GaN, iron substitutional on gallium paired with beryllium in an interstitial position, charge +2, Cs symmetry, local vibrational mode: the 3rd highest of 5, in a phonon gap; r²SCAN; KE(defect Be)/KE(mode) 0.45; normalized kinetic energy distribution (KED) weight in the mode for a neighboring N atom 1.66 Å away from the defect's Be 0.12; fractional contribution to the mode's kinetic energy from the larger contributor of 2 nitrogen atoms 1.68 Å from the defect's beryllium 0.10; KE(N)/KE(mode) for N at 1.68 Å from defect Be (lower ratio of 2 such atoms) 0.09; squared amplitude of the normalised mass-weighted eigenvector on a Ga atom 2.27 Å from the defect Be, larger of 2 such values 0.04; fraction of the mode's kinetic energy on a Ga atom 2.26 Å from the defect's Be atom 0.03
α-Al2O3 in R-3c, germanium substitutional on aluminum paired with a vacant aluminum site, lowest formation energy configuration for each q; DD-r2SCAN (remark: not checked against measurements); (2-/-) CTL above the VBM 2.66 eV; pressure dependence of the (-1/-2) level above E_V, d(E_T − E_V)/dP 4 meV/GPa; pressure derivative of the (-1/-2) level depth below the conduction-band minimum 46 meV/GPa
amorphous In2O3, O atom (bonded to 4 In; 3.36 Å from the defect) at interstitial H (charge -1; as a hydroxyl; nearest metals In at 2.5 Å, In at 2.6 Å, In at 2.7 Å, In at 2.9 Å and In at 3.0 Å); HSE06 on r2SCAN geometries (remark: such values missed their lab check; a learned potential made the glass; it may ionize in a larger cell; metals trap two of the electrons, and in HSE06 such forms are almost never as stable as charge +1); oxygen-17 quadrupolar coupling C_Q 2.52 MHz
a-InZnO (In:Zn = 1:5), O atom (bonded to 4 Zn at 1.96 to 2.12 Å), pristine structure from quench run 6; LAK on r2SCAN geometries (remark: such values missed their lab check; a learned potential made the glass); oxygen-17 quadrupolar coupling C_Q 3.55 MHz
monoclinic ZrO2, arsenic substitutional on oxygen, threefold-coordinated O site, charge state +5, As relaxed off-site into an interstitial–vacancy-like configuration, free-carrier scattering neglected, directionally averaged; r2SCAN + T-matrix and Boltzmann transport (remark: this method missed its lab check on dopants that give free carriers; the defect's scattering is probably a little low; the host's anharmonic force constants fit less well than usual); defect concentration for a 10% reduction in lattice thermal conductivity at 300 K 1.6e+19 cm⁻³; defect concentration for a 50% reduction in lattice thermal conductivity at 300 K 2.4e+20 cm⁻³
polar orthorhombic (Pca21) HfO2 with Er on 6.25% of the cation sites and compensating vacancies on 1.56% of the O sites, (001) film at 0% biaxial strain, one quasi-random Hf30Er2O63 cell, lowest unconstrained path found for polarization reversal in 32 formula units; r2SCAN+rVV10 (remark: not checked against measurements; the path passes a structure below both polar states); ferroelectric switching barrier 34.1 meV per formula unit
HCOO adsorbed on Rh(111) precovered with 1.3 hfac per nm², 1.57 nm² cell, hfac: hexafluoroacetylacetonate; optB88-vdW//rev-vdW-DF2 (remark: the same calculation in rev-vdW-DF2 missed its lab check on clean surfaces; the clean surface's cell may differ in width); change in adsorption energy relative to the clean surface (positive = weaker binding) -0.14 eV
amorphous In-Ga-Zn-O (In:Ga:Zn = 5:1:3), O atom (bonded to 3 In and 1 Ga; 3.42 Å from the defect) at an O vacancy holding one H (charge -1; as H on metal; the missing O was bonded to 2 In and 2 Zn; nearest metals In at 1.6 Å, In at 2.0 Å, Zn at 2.1 Å, Zn at 3.2 Å and Zn at 3.5 Å); r²SCAN (remark: not checked against measurements; a learned potential made the glass; metals trap two of the electrons, and in HSE06 such forms are almost never as stable as charge +1; without the cell's charged background, about 0.2 eV higher per unit of positive charge; with the core hole its sign may differ); initial-state O 1s core-level binding energy shift relative to the O average in the defect-free film -0.11 eV; initial-state oxygen 1s core-electron binding energy minus that of the same atom without the defect 0.20 eV
diffusion of the interstitial O along the coincidence interface of tetragonal MoSi2(110) with Ru(0001), matched at 7:19 surface cells, rotated by 4.2°, Ru strained by 1.6% and 1.3%; RPBE (remark: the same calculation in r2SCAN missed its lab check; an idealized interface); energy of the defect at the boundary minus that of the same defect in bulk MoSi2 -1.53 eV
defective rutile TiO2 with 2 Ti substituted by W and 1 additional Ti atom removed in a cell of 16 formula units, lowest arrangement found, stress-free, space group Fmmm, the ideal rutile cell's axes a ≤ b, single domain at 0 K and fixed strain; LDA (remark: the same calculation in r2SCAN+rVV10 missed its lab check; functionals disagree on whether it's polar; undoped rutile TiO2 comes out much too soft); dielectric constant along c between fields of ±1 MV/cm 191; P_ind along c (E = 1 MV/cm) 16.85 μC/cm²; volumetric capacitive energy density at 1 MV cm⁻¹ along c 7.11 J/cm³
α-quartz SiO2 in P3_221, gallium substitutional on silicon paired with copper in an interstitial position, charge 0, atom: O with 1 Si at 1.61 Å, 1 Ga at 1.87 Å and 1 Cu at 2.01 Å, 1.9 Å from the defect; r2SCAN ΔSCF (remark: such values missed their lab check); O 1s core-level shift relative to the perfect crystal -0.74 eV; initial-state contribution to the O 1s core-level shift relative to the perfect crystal -0.10 eV; final-state relaxation contribution to the O 1s BE shift from the perfect-lattice value -0.64 eV
GaAs, selenium substitutional on arsenic paired with a vacant arsenic site, total magnetization (μB): 1 for q = -1, 0 for q = -2, metastable minimum for q = -1; DD-r2SCAN + one-dimensional multiphonon theory with HSE06 coupling (remark: one charge is never the lowest (negative U); the same atoms are lower as another defect; it has rearranged away from the named sites; from an extrapolated curve; other routes probably dominate; such values missed their lab check badly, and real capture can be far faster); hole capture cross section by direct multiphonon emission at 300 K for the defect in charge state -2 1.7e-21 cm²
Ta72Si18C10 with an amorphous structure, from a melt-quench simulation; PBEsol (remark: a learned potential made the glass); DOS(E_F) 0.60 states/(eV atom)
a-InGaO (In:Ga = 3:1), O atom (neighbours Ga at 1.91 Å (which has 4 O), In at 2.25 Å (5 O), In at 2.26 Å (5 O), In at 2.53 Å (6 O); 3.18 Å from the defect) at an O vacancy (charge +2; the missing O was bonded to 2 In and 2 Ga; nearest metals Ga at 2.3 Å, In at 2.3 Å, Ga at 2.4 Å, In at 2.6 Å and Ga at 3.4 Å); LAK with a full core hole on r2SCAN geometries (remark: such values missed their lab check; a learned potential made the glass; includes a lasting rearrangement of the glass); O K-edge NEXAFS onset shift referenced to the same atom without the defect 0.61 eV; shift of the intensity-weighted mean energy of the O K-edge absorption vs. the same atom with the defect absent -0.24 eV
H_i point defect near the interface of a-Al2O3 on a-Si3N4, 4.6 Å inside a-Al2O3 from interface 1, coordinated by 1 O (q = +1) or 1 Al (q = -1), E_F = E_V of a-Si3N4, H2 molecule reference; HSE06 (remark: one site in one model; the H stays a proton, with its electrons on the stack's own atoms; not checked against measurements); E_form(q = 0) 1.78 eV
NH-precovered Ru(10-15) (8.9 NH per nm²) with adsorbed NH2, 1.35 nm² of surface per periodic cell; rev-vdW-DF2; d_min(N–Ru), adsorbate N to surface Ru 2.09 Å; N-H bond length of the adsorbed species 1.02 Å
AlH(CH3)2I* + Cu* → AlH(CH3)I* + Cu(CH3)* step on Al/Cu-terminated θ-phase CuAl2(101); harmonic transition-state theory on RPBE//rev-vdW-DF2 (remark: a bond is so stretched that an adsorbate may be little more than its pieces; the barrier may be far too high, as the path may not begin at the reactant's lowest pose; only an estimate, as no saddle converged; further bonds break past the saddle); log₁₀(k_1/s⁻¹), forward step, per site with θ = 1 for each adsorbed reactant, T = 200 °C -0.4; log₁₀(k_1/s⁻¹), forward step, per site with θ = 1 for each adsorbed reactant, T = 300 °C 1.8; log₁₀(k_1/s⁻¹), forward step, per site with θ = 1 for each adsorbed reactant, T = 400 °C 3.3
amorphous In-Ga-Zn-O (In:Ga:Zn = 2:1:3), Zn atom (bonded to 5 O; 3.33 Å from the defect) at an O vacancy (charge 0; the missing O was bonded to 1 In, 1 Ga and 2 Zn; nearest metals Zn at 1.6 Å, Zn at 1.6 Å, In at 2.0 Å, Ga at 2.3 Å and Zn at 3.3 Å); LAK on r2SCAN geometries (remark: such values missed their lab check; a learned potential made the glass); ⁶⁷Zn quadrupolar coupling constant C_Q 16.0 MHz
cassiterite (SnO2), sulfur substitutional on oxygen, total magnetization (μB): 0 for q = +6, 1 for q = +5, metastable minimum for q = +5; r2SCAN + one-dimensional multiphonon theory with HSE06 coupling (remark: it has rearranged away from the named sites; one charge is never the lowest (negative U); the same atoms are lower as another defect; an unsure charge correction; the carrier changes its orbital on the way; from an extrapolated curve; other routes probably dominate; such values missed their lab check badly, and real capture can be far faster); electron capture cross section by direct multiphonon emission at 300 K for the defect in charge state +6 5.7e-15 cm²
SiO2 on (001) silicon (model 2), Si dangling bond (backed by three Si, a centre of the Pb family) near the interface, 1.1 Å into the Si from interface 1, total charge 0, reaction: Si-H → bare Si + H in a nearby bond; RPBE + transition-state theory with a kT/h prefactor (remark: one path at one site in one model; the same calculation in HSE06 missed its lab check); log10 k_f (k_f in s⁻¹, ZPE-corrected) at 125 °C -17.0; log10 k_f (k_f in s⁻¹, ZPE-corrected) at 400 °C -4.6; log10(k_rev/s⁻¹) with zero-point energy correction at 125 °C 5.9; log10(k_rev/s⁻¹) with zero-point energy correction at 400 °C 9.0
reaction (EtCp)* → cyclo[C(CHCH3)CHCHCHCH]* + H* on Al-terminated Ni2Al3(10-11); optB88-vdW//rev-vdW-DF2 (remark: not checked against measurements); energy of reaction with all species adsorbed separately -0.30 eV
TaC in Fm-3m, Sb solute, element-rich limits at μ_i = μ_i(pure element) or where a vacancy formation energy reaches zero, other compounds neglected; optB86b-vdW on r2SCAN geometries (remark: not checked against measurements); equilibrium E_a for interstitial diffusion from the ground-state site, Ta-rich 11.78 eV; equilibrium E_a for interstitial diffusion from the ground-state site, C-rich 12.38 eV
HfO2 (amorphous) on MoS2 (monolayer), S atom (bonded to 3 Mo at 2.35 to 2.36 Å; 3.2 Å from the defect's centre; 1.5 Å into the monolayer MoS2 from the other interface) at an S vacancy (charge 0; 1.5 Å into the monolayer MoS2 from the interface) in a stack; PBEsol ΔSCF on HSE06+D3(BJ) geometries (remark: atoms' shifts narrowly missed their lab check; one small model of the interface); ΔE_B(S 2p) relative to the mean defect-free monolayer MoS2 line -0.16 eV; initial-state part of the S 2p shift (relative to the mean line inside the monolayer MoS2 without the defect) -0.19 eV; final-state (screening) part of the S 2p shift (relative to the mean line inside the monolayer MoS2 without the defect) 0.03 eV
a-InGaO (In:Ga = 1:5), O atom (neighbours Ga at 1.89 Å (which has 4 O), Ga at 1.95 Å (5 O), In at 2.31 Å (6 O), In at 2.57 Å (6 O)), quenched sample no. 7, free of defects, convolved with a 1 eV broadening function, energies calibrated on the observed peak of ZnO; r2SCAN with a full core hole (remark: not checked against measurements; a learned potential made the glass); peak absorption cross section at the oxygen K edge (1st peak out of 3) 1.39 Mb; oxygen K-edge photoabsorption cross section at peak 2 of 3 0.70 Mb; O K-edge absorption cross section at the 3rd of 3 peaks 0.40 Mb
Si, substitutional gold paired with substitutional indium, charge +1, spin 1/2, about Cs symmetry, nucleus: Si with 4 Si at 2.35 to 2.36 Å, 3.73 Å from the atom with the most spin, mean of 2 alike; HSE06; spin density integrated over the atom's Voronoi cell 0.028 electrons; PAW-sphere s spin population of the atom 0.002 electrons; p-orbital spin population in the atom's PAW sphere 0.012 electrons; atomic d spin population ρ_d (PAW sphere) 0.001 electrons
amorphous Ga-Zn oxide (Ga:Zn = 2:1), H atom (neighbours Zn at 1.66 Å (which has 4 O), Ga at 1.69 Å (3 O); nearest O at 2.60 and 2.60 Å) at interstitial H (charge -1; as H on metal; nearest metals Zn at 1.7 Å, Ga at 1.7 Å, Ga at 3.2 Å, Ga at 3.3 Å and Ga at 3.4 Å); LAK on r2SCAN geometries (remark: such values missed their lab check, which had only other elements; a learned potential made the glass; usually not the lowest form at this charge; includes a lasting rearrangement of the glass); quadrupolar coupling C_Q(²H) 0.068 MHz; η (EFG) 0.45
CdTe in F-43m, (110)[1-10] shear loading, all other σ_ij = 0; RPBE (remark: not checked against measurements; in r2SCAN an instability sets in before the peak); engineering shear strain at peak shear stress 56 %
AlClI* dissociation to AlI* + Cl* on the (110) face of Al-terminated D0₂₃ (ZrAl3-type) ZrAl3; harmonic transition-state theory on RPBE//rev-vdW-DF2; log10 of the rate constant of the forward reaction in s⁻¹ at 200 °C 9.5; log10 of the rate constant of the forward reaction in s⁻¹ at 300 °C 10.1; log10 of the rate constant of the forward reaction in s⁻¹ at 400 °C 10.4; log10 of the reverse reaction rate per site in s⁻¹ at unit coverages and 300 °C 10.8
atomic C on the Si/Ti-terminated TiSi(210) surface, axes b < c < a, 1.0 C atoms/nm², most stable site; rev-vdW-DF2; vibrational wavenumber of C in the frozen host (lowest of its three modes) 292 cm-1; median of the three carbon vibration frequencies in the rigid-lattice approximation 518 cm-1; C vibrational frequency (highest of three modes, frozen lattice) 828 cm-1
CH3CH2I* → CH2CH2I* + H* on Mo(110), 1.1 C6H5CH3 per nm² precoverage, 1.75 nm² of surface per periodic cell; harmonic transition-state theory on optB88-vdW//rev-vdW-DF2 (remark: the same calculation in rev-vdW-DF2 missed its lab check on clean surfaces' barriers; an adsorbed state may be short-lived; the path may rise further; only an estimate, as no saddle converged; further bonds break past the saddle); log10 of the reverse reaction rate per site in s⁻¹ at unit coverages and 300 °C 12.6
a-InZnO (In:Zn = 1:3), In atom (bonded to 5 O; 2.95 Å from the defect) at an O vacancy holding two H (charge +2; as one H on metal and a hydroxyl; the missing O was bonded to 3 In and 1 Zn; nearest metals Zn at 1.7 Å, In at 2.0 Å, In at 2.6 Å, In at 3.0 Å and In at 3.6 Å); HSE06 on r2SCAN geometries (remark: such values missed their lab check, which had only other elements; a learned potential made the glass); ¹¹⁵In quadrupolar coupling constant C_Q -299 MHz
amorphous form of Ga2O3, O atom (neighbours Ga at 1.82 Å (which has 4 O), Ga at 1.86 Å (5 O), Ga at 2.16 Å (5 O)), defect-free melt-quenched model 6, after rearrangement to a lower-energy configuration, 1 eV broadening, energies calibrated against the measured peak of ZnO; r2SCAN with a full core hole (remark: such values missed their lab check; a learned potential made the glass); O K-edge onset energy (σ = 0.25 Mb) 532.09 eV; O K-edge XAS centroid (528–548 eV) 538.82 eV; 1st peak energy in O K-XANES (of 3 peaks) 534.5 eV; O K-edge NEXAFS peak energy (2nd peak out of 3) 539.5 eV; O K-edge photoabsorption peak location (no. 3 of 3) 544.6 eV